crystal & space group & system & theory & remark & result \\
\hline
FeF3 & I41/amd & Co substituting for Fe, 1 in 8 & PBEsol & - & calculated E_LUMO − E_HOMO 0.084 eV \\
VAlSrO5 & C2/c & neutral vanadium on the Sr site, 32-atom cell & GAM & - & calculated E_LUMO − E_HOMO 0.247 eV \\
VTe4 & - & Mn at the vanadium position in a sheet, 1 in 4 & HISS & doubtful: the moment doesn't fit the electron count, so bands are partly filled on this k-mesh & calculated E_LUMO − E_HOMO 0.000 eV; M_tot per cell 7 μ_B; maximum local spin moment 4.588 μ_B \\
Ga2Ag2Se3Te & C2 & Sn at the Ga position, 1 in 8 & WC & - & calculated E_LUMO − E_HOMO 0.000 eV \\
TlFrCl3 & R-3 & - & PBE0-1/3 & - & calculated E_LUMO − E_HOMO 3.425 eV \\
α-sodium alanate & - & neutral H vacancy, 60-atom cell & TASK & - & calculated E_LUMO − E_HOMO 3.303 eV \\
PtAgRbF6 & P312 & O at the F position, 5.56% O & HSE06 & - & calculated E_LUMO − E_HOMO 2.218 eV; M_tot per cell 1 μ_B; maximum local spin moment 0.507 μ_B \\
hexagonal-diamond Ge & P63/mmc & - & r2SCAN & - & calculated E_LUMO − E_HOMO 0.068 eV \\
TiHfSr2O6 & C2/m & neutral Hf on the Sr site, 30-atom cell & DD-r²SCANH & - & calculated E_LUMO − E_HOMO 0.000 eV; M_tot per cell 2 μ_B; maximum local spin moment 0.734 μ_B \\
Sn8GeSi7 & P-4 & Ga at the Sn position (site 2 of 4), 1 in 16 & r²SCAN+rVV10 & - & calculated E_LUMO − E_HOMO 0.000 eV \\
InGa4Al3Sb8 & R3m & Pb substituting for Ga (site 4 of 4), 1 in 16 & PBEsol & - & calculated E_LUMO − E_HOMO 0.000 eV \\
NiHfSi & R-3m & Zr at the Hf position (10-fold site), 25% Zr & PBEsol & - & calculated E_LUMO − E_HOMO 0.067 eV \\
trirutile nickel tantalate & - & Cd at the Ta position, 1 in 8 & HSE06 & - & calculated E_LUMO − E_HOMO 0.823 eV; M_tot per cell 5 μ_B; maximum local spin moment 1.732 μ_B \\
OsTl2NiO6 & Fm-3m & neutral O vacancy, 40-atom cell & r2SCAN & not the ground state; doubtful: the moment doesn't fit the electron count, so bands are partly filled on this k-mesh & calculated E_LUMO − E_HOMO 0.000 eV \\
Al7GaN7As & Pm & Sc at the Al position (site 1 of 7), 1 in 14 & revTPSS & - & calculated E_LUMO − E_HOMO 0.000 eV \\
CuGeO3 & - & sheet & optPBE-vdW & - & calculated E_LUMO − E_HOMO 0.338 eV \\
SnCdPAs & I2_12_12_1 & Ge at the As position, 1 in 10 & PBEsol & doubtful: it relaxed to a cell whose proportions differ from the given one's by over 8% & calculated E_LUMO − E_HOMO 0.000 eV \\
K2IrF6 & P-3m1 & neutral F vacancy, 27-atom cell & HSE06 & - & calculated E_LUMO − E_HOMO 0.555 eV; M_tot per cell 2 μ_B; maximum local spin moment 0.787 μ_B \\
Cr2VScO6 & R3 & Zn at the Cr position (site 1 of 2), 1 in 8 & HSE06 & - & calculated E_LUMO − E_HOMO 0.567 eV; M_tot per cell 14 μ_B; maximum local spin moment 2.856 μ_B \\
Sn2Ge3Si3 & Amm2 & - & r2SCAN & - & calculated E_LUMO − E_HOMO 0.082 eV \\
CuFeK2C6N6 & P-1 & neutral K vacancy, 32-atom cell & HSE06 & - & calculated E_LUMO − E_HOMO 1.096 eV; M_tot per cell 3 μ_B; maximum local spin moment 0.991 μ_B \\
Ga4B4P5TeSb2 & P1 & far pair & LDA & - & calculated E_LUMO − E_HOMO 0.000 eV \\
K2Li2PbO4 & C2/m & neutral Li interstitial, 27-atom cell & r²SCAN+rVV10 & - & calculated E_LUMO − E_HOMO 0.000 eV \\
IrMnTiGe & F-43m & - & optB86b-vdW & - & calculated E_LUMO − E_HOMO 0.177 eV \\
InCd3ScO6 & R3m & Pb at the In position, 1 in 4 & PBEsol & doubtful: the moment doesn't fit the electron count, so bands are partly filled on this k-mesh & calculated E_LUMO − E_HOMO 0.000 eV \\
In3SbTe6 & P21/m & Pb substituting for Sb, 1 in 4 & HSE06+D3(BJ) & - & calculated E_LUMO − E_HOMO 0.000 eV \\
AgAuGa2Se4 & I-4 & - & vdW-DF-cx & - & calculated E_LUMO − E_HOMO 0.064 eV \\
AlB5N6 & P3m1 & Si at the B position (site 3 of 5), 5% Si & GW (G₀W₀@HSE06) & - & calculated E_LUMO − E_HOMO 1.542 eV \\
K3YB2O6 & Pnnm & P substituting for O (site 2 of 2), 1 in 24 & HSE06 & - & calculated E_LUMO − E_HOMO 2.267 eV; M_tot per cell 1 μ_B; maximum local spin moment 0.293 μ_B \\
zinc metastannate (ZnSnO3) & R32 & neutral Sn interstitial, 40-atom cell & DD-r²SCANH & - & calculated E_LUMO − E_HOMO 2.215 eV \\
AgVF6 & C2/m & neutral V vacancy, 32-atom cell & PBEsol & doubtful: the moment doesn't fit the electron count, so bands are partly filled on this k-mesh & calculated E_LUMO − E_HOMO 0.000 eV \\
Y2ScIn3Se6 & C2/m & Gd substituting for Y, 1 in 6 & HSE12 & doubtful & calculated E_LUMO − E_HOMO 1.178 eV \\